Calculated properties

We ran DFT (r2SCAN) on TiMn (Fd-3m) and found that its saturation magnetic polarisation Js is 0.81 T and its P(EF) is -2 %.
We ran r2SCAN with spin–orbit coupling on FeIr (#166) and found that its iron orbital moment m_orb for S ∥ a is 0.068 μ_B.
When WFe2Pt (#119) is calculated with r2SCAN with spin–orbit coupling, the orbital moment μL of W for spins parallel to the c axis is 0.057 μ_B, the orbital moment μL of Pt for spins parallel to the c axis is -0.002 μ_B, the tungsten orbital moment m_orb for S ∥ a is 0.001 μ_B and the platinum orbital moment m_orb for S ∥ a is 0.021 μ_B.
We ran DFT (r2SCAN) on Sr2Ir2In (#71) and found that its Vzz at the Ir nucleus is -14.3 ×10²¹ V/m² and its ηQ(Ir) is 0.67.
When BaN (#2) is calculated with r2SCAN+rVV10, the ρλ along the worst axis is 201 ×10⁻¹⁶ Ω m².
We ran HSE06 with spin–orbit coupling on YZn3N3 (#194) and found that its intrinsic Seebeck coefficient along the a axis at 900 K is -486 μV K⁻¹ and its Seebeck tensor component Scc at 900 K without doping is -1013 μV K⁻¹.
When Rb3Y3NpS8 (#166) is calculated with r2SCAN+rVV10, the per-atom electron population of the occupied Rb(4p) states is 6.0, the DOS-weighted average of E − E_VBM over occupied Rb 4p states is -10.41 eV, the per-atom electron population of the occupied Y(4d) states is 1.7, the per-atom electron population of the occupied Np(6d) states is 2.3, the per-atom electron population of the occupied Np(5f) states is 3.9 and the DOS-weighted average of E − E_VBM over occupied Np 5f states is -0.50 eV.
We ran r2SCAN with HSE06 band edges on a Zr substitutional on Sc in lithium scandium oxide (#141) (Δμ at the growth limit of lowest defect ΔHf) (remark: further charges may be stable) and found that its formation energy at the VBM for charge state 0 is 0.75 eV.
We ran r2SCAN with HSE06 band edges on W on Nb's site in Li7NbO6 (R3) (remark: The perfect crystal gains by a distortion that a defect or a carrier set off in another calculation, so it is probably unstable at 0 K, and these numbers are for the undistorted form) and found that its (+/0) level relative to the valence band maximum is 4.04 eV, its (+/0) level's depth below the conduction band minimum is 1.32 eV, its (0/-) level relative to the valence band maximum is 4.87 eV and its (0/-) level's depth below the conduction band minimum is 0.49 eV.
We ran DFT (r2SCAN) on the 189Os Mössbauer spectrum of NaCuOsO5 (C2/c) and found that its Os quadrupole coupling constant is 26.61 mm/s, its Vzz at the Os nucleus is 37.4 ×10²¹ V/m² and its ηQ(Os) is 0.19.
When sulvanite (Cu3VS4) is calculated with HSE06 with spin–orbit coupling, the undoped electrical conductivity over relaxation time at 900 K is 6.5e-05 ×10¹⁸ per Ω m s.
When the LuPd(110)/SrGa4O7(001) interface is calculated with r2SCAN+rVV10 (remark: this method failed a lab check: work of separation), the interface separation energy is 2.50 J/m^2.